First-principles data

compound & symmetry & system & theory & result \\
\hline
InAl3N4 & P3m1 & +1.6% biaxial strain in the (0001) plane & DFT-PBEsol & E$_{strain}$ 6.569 meV atom⁻¹; half-trace of the in-plane stress tensor (compression negative) 5.557 GPa \\
Mn$_3$Ni & Pm$\bar{3}$m, no. 221 & - & MEAM (force field) & polycrystalline shear modulus in the Voigt-Reuss-Hill approximation 47.58 GPa; Young's modulus E in the Hill approximation 128.9 GPa; stiffness matrix element C11 188.9 GPa; stiffness matrix element C12 126.6 GPa; stiffness matrix element C44 63.19 GPa; VRH Poisson's ratio 0.354 \\
Ti$_2$RuMoN$_2$ & Imm2, no. 44 & - & HISS & calculated electronic band gap 0.0 eV \\
Ga$_2$Se$_2$Te & I4$_1$md, no. 109 & (110) plane strained biaxially by -3% & DFT-PBEsol & E$_{strain}$ 7.162 meV atom⁻¹; half-trace of the in-plane stress tensor (compression negative) -1.317 GPa \\
NaLiZrSe3 & C2/m & - & HLE16 & ⟨ε$_∞$⟩ 6.624; static refractive index n(0) averaged over directions 2.574 \\
WIrRh$_2$ & Cmcm, no. 63 & - & DFT-HSE06 & calculated electronic band gap 0.0 eV \\
In$_5$N$_4$P & R3m, no. 160 & - & DFT-r2SCAN & ΔH$_f$ 0.0 eV/atom \\
Si$_3$C & C2/m, no. 12 & (001) plane strained biaxially by -1.5% & optB86b-vdW & DOS within ~0.2 eV of E$_F$ 0.267 states/eV per atom \\
La2TiNbGe2 & P-4m2 & - & r²SCAN+D3(BJ) & ΔH$_f$ -0.7 eV/atom \\
LaCuP & I4$_1$md, no. 109 & - & PET-MAD-S 1.6 (machine-learned potential) & stiffness matrix element C44 50.88 GPa; VRH Poisson's ratio 0.274; polycrystalline P-wave velocity 4.852 km/s; transverse elastic wave velocity in the polycrystal 2.709 km/s; θ$_D$ from elastic constants 331.0 K \\
Pb5Se4Te & R-3m & +1% biaxial strain in the (0001) plane & SevenNet-0 (machine-learned potential) & volume 31 Å³ per atom \\
Ta$_4$GaGe & I422, no. 97 & - & DFT (LDA) & DOS within ~0.4 eV of E$_F$ 0.599 states/eV per atom \\